Compound, Case, Functional, Remark, Result
"Si(001)-2×1, clean, simulated with four surface dimers per cell", "reaction Ge2H6(g) → GeH3* + GeH3* (dissociative adsorption; the two halves go to facing atoms of two dimer rows) at whichever two nearby dimer atoms give the lowest path (bare Si and bare Si), periodic surface cell, 1.18 nm²", rev-vdW-DF2//r2SCAN+rVV10, "r2SCAN+rVV10 missed its lab check on barriers; a spin crossing wasn't calculated; a state with two lone dangling bonds may have a lower, spin-polarized form; its electronic state is in doubt", barrier for the reverse reaction 1.74 eV
α-cristobalite SiO2(101) with single silanols (one OH per surface Si) at 4.9 per nm², "reaction O-Mg(C5H5)* + NH3 → O-Mg(NH2)* + CpH (co-reactant's ligand exchange; following O-H* + MgCp2 → O-Mg(C5H5)* + CpH; the grafted Mg is bonded to one O and one OH of the surface), periodic surface cell, 1.63 nm²", r2SCAN+rVV10, this method missed its lab check on barriers; other bonds change too, reverse activation energy from the adsorbed products 1.48 eV